NP-SnPtLa, r2SCAN structure, axes b < a < c by LAK => product ρλ of resistivity and mean free path (constant mean free path, along a) 31.4 ×10⁻¹⁶ Ω m², product ρλ of resistivity and mean free path (constant mean free path, along b) 13.1 ×10⁻¹⁶ Ω m², product ρλ of resistivity and mean free path (constant mean free path, along c) 29.2 ×10⁻¹⁶ Ω m², product ρλ of resistivity and mean free path (constant mean free path, from the conductivity's mean over directions) 21.1 ×10⁻¹⁶ Ω m²
ThSi2-type YSi2 in I41/amd, r2SCAN structure by DFT (r2SCAN) => product ρλ of resistivity and mean free path (constant mean free path, along a) 13.7 ×10⁻¹⁶ Ω m², product ρλ of resistivity and mean free path (constant mean free path, along c) 10.3 ×10⁻¹⁶ Ω m², product ρλ of resistivity and mean free path (constant mean free path, from the conductivity's mean over directions) 12.4 ×10⁻¹⁶ Ω m²
AlB2-type TiB2 in P6/mmm, r2SCAN structure by LAK => product ρλ of resistivity and mean free path (constant mean free path, along a) 20.2 ×10⁻¹⁶ Ω m², product ρλ of resistivity and mean free path (constant mean free path, along c) 26.2 ×10⁻¹⁶ Ω m², product ρλ of resistivity and mean free path (constant mean free path, from the conductivity's mean over directions) 21.8 ×10⁻¹⁶ Ω m²
Au2Ga in Cmc21, r2SCAN structure, axes a < c < b by LAK => product ρλ of resistivity and mean free path (constant mean free path, along a) 23.0 ×10⁻¹⁶ Ω m², product ρλ of resistivity and mean free path (constant mean free path, along b) 25.1 ×10⁻¹⁶ Ω m², product ρλ of resistivity and mean free path (constant mean free path, along c) 27.0 ×10⁻¹⁶ Ω m², product ρλ of resistivity and mean free path (constant mean free path, from the conductivity's mean over directions) 24.9 ×10⁻¹⁶ Ω m²
epsilon-InNi in P6/mmm, r2SCAN structure by DFT (r2SCAN) => product ρλ of resistivity and mean free path (constant mean free path, along a) 32.8 ×10⁻¹⁶ Ω m², product ρλ of resistivity and mean free path (constant mean free path, along c) 6.08 ×10⁻¹⁶ Ω m², product ρλ of resistivity and mean free path (constant mean free path, from the conductivity's mean over directions) 13.3 ×10⁻¹⁶ Ω m²
AgPd2Ca2 in Immm, r2SCAN structure, axes a < b < c by r2SCAN + spin-orbit coupling => product ρλ of resistivity and mean free path (constant mean free path, along a) 15.7 ×10⁻¹⁶ Ω m², product ρλ of resistivity and mean free path (constant mean free path, along b) 15.5 ×10⁻¹⁶ Ω m², product ρλ of resistivity and mean free path (constant mean free path, along c) 22.4 ×10⁻¹⁶ Ω m², product ρλ of resistivity and mean free path (constant mean free path, from the conductivity's mean over directions) 17.3 ×10⁻¹⁶ Ω m²
TaSe3 in P21/m, r2SCAN structure, axes b < a < c by r2SCAN + spin-orbit coupling (remark: without dispersion, so weakly bound layers or chains may lie too far apart; its Fermi surface is small, so slight doping could change this greatly) => product ρλ of resistivity and mean free path (constant mean free path, from the conductivity's mean over directions) 192 ×10⁻¹⁶ Ω m²
In9Ni2K in P6/mmm, r2SCAN structure by DFT (PBEsol) => product ρλ of resistivity and mean free path (constant mean free path, along a) 26.1 ×10⁻¹⁶ Ω m², product ρλ of resistivity and mean free path (constant mean free path, along c) 17.0 ×10⁻¹⁶ Ω m², product ρλ of resistivity and mean free path (constant mean free path, from the conductivity's mean over directions) 22.1 ×10⁻¹⁶ Ω m²
epsilon-Ti2N by DFT (PBEsol) (remark: not checked against measurements) => product ρλ of resistivity and mean free path (constant mean free path, along a) 19.1 ×10⁻¹⁶ Ω m², product ρλ of resistivity and mean free path (constant mean free path, along c) 7.46 ×10⁻¹⁶ Ω m², product ρλ of resistivity and mean free path (constant mean free path, averaged over directions) 12.6 ×10⁻¹⁶ Ω m²
W2OsB2 in Pnnm, r2SCAN structure, axes c < a < b by r2SCAN + spin-orbit coupling => product ρλ of resistivity and mean free path (constant mean free path, along a) 26.0 ×10⁻¹⁶ Ω m², product ρλ of resistivity and mean free path (constant mean free path, along b) 19.4 ×10⁻¹⁶ Ω m², product ρλ of resistivity and mean free path (constant mean free path, along c) 11.3 ×10⁻¹⁶ Ω m², product ρλ of resistivity and mean free path (constant mean free path, from the conductivity's mean over directions) 16.8 ×10⁻¹⁶ Ω m²
CaPd2P2 in I4/mmm, r2SCAN structure by r2SCAN + spin-orbit coupling => product ρλ of resistivity and mean free path (constant mean free path, along a) 16.3 ×10⁻¹⁶ Ω m², product ρλ of resistivity and mean free path (constant mean free path, along c) 9.69 ×10⁻¹⁶ Ω m², product ρλ of resistivity and mean free path (constant mean free path, from the conductivity's mean over directions) 13.3 ×10⁻¹⁶ Ω m²
IrAl3 in P63/mmc by TASK (remark: not checked against measurements; the lattice has imaginary phonons at 295 K in one or more functionals) => product ρλ of resistivity and mean free path (constant mean free path, along a) 38.9 ×10⁻¹⁶ Ω m², product ρλ of resistivity and mean free path (constant mean free path, along c) 26.9 ×10⁻¹⁶ Ω m², product ρλ of resistivity and mean free path (constant mean free path, averaged over directions) 33.9 ×10⁻¹⁶ Ω m²
alpha-Nb2C in Pnma, r2SCAN structure, axes b < c < a by DFT (r2SCAN) => product ρλ of resistivity and mean free path (constant mean free path, along a) 43.8 ×10⁻¹⁶ Ω m², product ρλ of resistivity and mean free path (constant mean free path, along b) 43.6 ×10⁻¹⁶ Ω m², product ρλ of resistivity and mean free path (constant mean free path, along c) 31.2 ×10⁻¹⁶ Ω m², product ρλ of resistivity and mean free path (constant mean free path, from the conductivity's mean over directions) 38.5 ×10⁻¹⁶ Ω m²
Heusler GaVNi2, r2SCAN structure by DFT (r2SCAN) (remark: the lattice has imaginary phonons at 295 K in one or more functionals) => product ρλ of resistivity and mean free path (constant mean free path) 11.1 ×10⁻¹⁶ Ω m²
MoPt2 in Immm by TASK (remark: not checked against measurements; the lattice has imaginary phonons at 295 K in one or more functionals) => product ρλ of resistivity and mean free path (constant mean free path, along a) 5.09 ×10⁻¹⁶ Ω m², product ρλ of resistivity and mean free path (constant mean free path, along b) 10.5 ×10⁻¹⁶ Ω m², product ρλ of resistivity and mean free path (constant mean free path, along c) 15.0 ×10⁻¹⁶ Ω m², product ρλ of resistivity and mean free path (constant mean free path, averaged over directions) 8.37 ×10⁻¹⁶ Ω m²
CsCl-type LiAg in Pm-3m by hybrid DFT (HSE06) (remark: not checked against measurements) => product ρλ of resistivity and mean free path (constant mean free path) 9.59 ×10⁻¹⁶ Ω m²